Task: estimate the DFT-r2SCAN result for Al5P2AsSb2 (R3m) (remark: without LO-TO splitting).
Answer: highest phonon wavenumber at q = 0 (without LO–TO splitting) 442 cm-1

Q: What does r2SCAN+rVV10 give for InGeS (R-3m)?
A: The ρ is 4.806 g/cc, the average nearest-neighbor distance is 2.496 angstrom, the unit cell dimension a is 3.936 angstrom, the c-axis lattice parameter is 33.92 angstrom and the average nearest-neighbor distance at the 3-coordinate S site is 2.531 angstrom.